First-principles data

r2SCAN with spin–orbit coupling run on Ba1 Cu1 La1 S1 Se2 (space group Cmcm) finished: SOC-corrected r2SCAN band gap = 1.38 eV
r2SCAN with spin–orbit coupling run on C5H4O2 (space group Pna21) finished: SOC-corrected r2SCAN band gap = 3.20 eV
r2SCAN with spin–orbit coupling run on Cd2 F9 K3 Zn1 (space group P-3m1) finished: SOC-corrected r2SCAN band gap = 3.95 eV
r2SCAN with spin–orbit coupling run on C8H4Br6 (space group C2/c) finished: SOC-corrected r2SCAN band gap = 3.22 eV
r2SCAN with spin–orbit coupling run on ScAlO3 perovskite (space group Pnma) finished: SOC-corrected r2SCAN band gap = 5.19 eV
r2SCAN with spin–orbit coupling run on Ac1 F7 Ge1 (space group P21/m) finished: SOC-corrected r2SCAN band gap = 7.37 eV
r2SCAN with spin–orbit coupling run on Au1 K1 P1 S1 Se2 (space group C2/m) finished: SOC-corrected r2SCAN band gap = 1.31 eV
r2SCAN with spin–orbit coupling run on Bi1 Ga1 O3 (space group Pnma) finished: SOC-corrected r2SCAN band gap = 2.66 eV